DFT (r2SCAN) gives MgMo6S8 (R-3) a magnetization M of 0.00 μ_B/atom.

DFT (r2SCAN) predicts that Li2O (Fm-3m) has a ⟨γ⟩_Wulff of 0.66 J m-2, a Wulff area ratio A_{hkl}/A_total for the dominant form of 100 %, a Wulff shape flatness of 1, an elongation of the equilibrium morphology of 1, a degree of sphericity of the equilibrium crystal habit of 0.85 and a formation energy ΔE_f for a 5 nm crystallite of -1.936 eV atom⁻¹.

Our DFT code (PBEsol) gives Si: silicon with 3 Si added, structure 52a9ee an energy relative to the initial configuration of 0.18 eV.

VASP (PBEsol) predicts that a crystal of BP grown at anion share 0.25 and a temperature of 1100 °C, with beryllium doping of 10^19 per cm³ (remark: in holes, at the solubility limit) has a log10 of the maximum achievable doping in cm⁻³ of 19.76.

VASP (mBJ) gives In₄P₃Sb deformed to −2% strain a log10 of the direct Auger recombination coefficient for electrons of -30.37 cm⁶/s, a log10(direct Auger coefficient C_p) of -28.30 cm⁶/s and a lowest indirect valley (X or L) energy above the direct valley of 0.694 eV.

Our DFT code (PBEsol) predicts that Ge: the Ge(001) surface with 1 Cl, 1 Ge, 1 S and 2 H added, structure 88ce15 has an energy relative to the initial configuration of -2.63 eV.

r²SCAN+rVV10 (on a learned potential's structures, which DFT didn't relax again where its forces were small, with any size correction from that potential's own relaxations) predicts that calcium fluoroberyllate (CaBeF₄) (I4₁/amd, #141) (ion: Ca, by: vacancy, directions: 1) has an E_m(V_Ca) of 1.24 eV.

hybrid DFT (HSE06) gives LiBiCr2O8 (I-4) a computed band-gap energy of 2.83 eV.